mBEEF run on rhombohedral Al₃NiPt₂ in R3m, (112̄0) plane strained biaxially by +1% finished: density of states within about 0.2 eV of the Fermi level = 0.452 states/eV per atom
LDA (VWN) run on rhombohedral FeV₃Ta₂ in R3̄m finished: density of states within about 0.2 eV of the Fermi level = 0.934 states/eV per atom
r²SCAN run on tetragonal Zn₅MgNi in P4/mmm finished: density of states within about 0.2 eV of the Fermi level = 0.345 states/eV per atom
mBEEF run on cubic AlCuPdRh in F4̄3m finished: density of states within about 0.2 eV of the Fermi level = 0.313 states/eV per atom, mean Fermi velocity = 5.823 10⁵ m/s